{"compound": "monoclinic InAlSc2Si4O14", "space_group": "No. 5", "method": "r²SCAN", "volume per atom [Å^3/atom]": 11.1}
{"compound": "rhombohedral TiSiC2", "space_group": "No. 160", "method": "PBE", "theoretical max. energy gap near EF [eV]": 1.283, "theoretical occupied-unoccupied gap [eV]": 1.283}